crystal  case  theory  remark  result
chlorine-terminated silicon (100) in the 2×1 reconstruction (one Cl at each end of every dimer)  one impact of a neutral 50 eV Ar atom, incident at 75° from the normal, on a line that passes 0.97 Å from Cl 1.9 Å above the top and 0.70 Å from Cl 1.9 Å above the top, slab at 0 K, depths below the host's highest atom, negative above it  r2SCAN molecular dynamics  one trajectory, not a mean  kinetic energy of the projectile (at 0.8 fs) 50.02 eV; kinetic energy of the projectile (at 5 fs) 50.03 eV; kinetic energy of the projectile (at 9.2 fs) 50.03 eV; kinetic energy of the projectile (at 13.4 fs) 50.03 eV; kinetic energy of the projectile (at 17.6 fs) 50.06 eV; kinetic energy of the projectile (at 21.7 fs) 50.04 eV
bare Pt(111)  one impact of a neutral 14.3 eV Xe atom, incident at 45° from the normal, on a line that passes 0.94 Å from Pt at the top and 1.90 Å from Pt at the top, slab at 0 K, depths below the host's highest atom, negative above it  r2SCAN molecular dynamics  one trajectory, not a mean  kinetic energy of the projectile (at 90.4 fs) 9.26 eV; kinetic energy of the projectile (at 101.5 fs) 6.70 eV; kinetic energy of the projectile (at 130.6 fs) 7.13 eV; kinetic energy of the projectile (at 170.1 fs) 7.60 eV; kinetic energy of the projectile (at 228.3 fs) 7.63 eV; kinetic energy of the projectile (at 267.2 fs) 7.57 eV
fluorinated (-111) surface of monoclinic HfO2 with 18.3 fluorine atoms per square nanometer  one impact of a neutral 5 eV H atom, incident along the normal, aimed at a point 0.1 Å from the highest Hf atom, on a line that passes 0.54 Å from F 1.8 Å above the top and 0.10 Å from Hf at the top, slab at 0 K, depths below the host's highest atom, negative above it  r2SCAN molecular dynamics  the total energy wasn't well conserved; one trajectory, not a mean  kinetic energy of the projectile (at 11.8 fs) 3.91 eV; kinetic energy of the projectile (at 14 fs) 4.10 eV; kinetic energy of the projectile (at 21 fs) 4.20 eV; kinetic energy of the projectile (at 27.9 fs) 3.29 eV; kinetic energy of the projectile (at 34.8 fs) 4.21 eV; kinetic energy of the projectile (at 41.4 fs) 4.29 eV
bare W(100) surface  one impact of a neutral 15 eV He atom, incidence: normal, impact parameters: 1.21 Å and 1.58 Å (two first-layer W atoms), slab temperature: 0 K, depth origin: topmost host atom, positive downward  r2SCAN molecular dynamics  one trajectory, not a mean  kinetic energy of the projectile (at 0.5 fs) 14.95 eV; kinetic energy of the projectile (at 2.9 fs) 14.81 eV; kinetic energy of the projectile (at 5.4 fs) 14.44 eV; kinetic energy of the projectile (at 7.8 fs) 13.37 eV; kinetic energy of the projectile (at 10.5 fs) 9.22 eV; kinetic energy of the projectile (at 14 fs) 5.36 eV
graphite(0001)  one impact of a neutral 14 eV Ar atom, incident at 45° from the normal, on a line that passes 1.26 Å from C at the top and 0.43 Å from C at the top, slab at 0 K, depths below the host's highest atom, negative above it  r2SCAN molecular dynamics  one trajectory, not a mean  kinetic energy of the projectile (at 46.8 fs) 5.82 eV; kinetic energy of the projectile (at 59.1 fs) 5.84 eV; kinetic energy of the projectile (at 71.3 fs) 5.97 eV; kinetic energy of the projectile (at 83.3 fs) 6.05 eV; kinetic energy of the projectile (at 95.3 fs) 6.09 eV; kinetic energy of the projectile (at 107.3 fs) 6.09 eV
rearranged form of amorphous SiO2 with F  one impact of a neutral 15 eV Ar atom, incidence: normal, impact parameters: 0.56 Å (F, 1.4 Å deep) and 0.92 Å (Si, 2.3 Å deep), slab temperature: 0 K, depth origin: topmost host atom, positive downward  r2SCAN molecular dynamics  the total energy wasn't well conserved; one trajectory, not a mean; a learned potential made the glass  kinetic energy of the projectile (at 72.4 fs) 1.23 eV; kinetic energy of the projectile (at 98.1 fs) 1.22 eV; kinetic energy of the projectile (at 218.1 fs) 0.46 eV; kinetic energy of the projectile (at 344.1 fs) 0.43 eV; kinetic energy of the projectile (at 470.1 fs) 0.38 eV; kinetic energy of the projectile (at 596.1 fs) 0.40 eV
bare Cu(111)  one impact of a neutral 5 eV Cl atom, incident along the normal, aimed at a point 0.1 Å from the highest Cu atom, on a line that passes 0.10 Å from Cu at the top and 1.36 Å from Cu 2.1 Å below the top, slab at 0 K, at the moment of the greatest force on the projectile  r2SCAN molecular dynamics  the total energy wasn't well conserved; one trajectory, not a mean  kinetic energy of the projectile 0.89 eV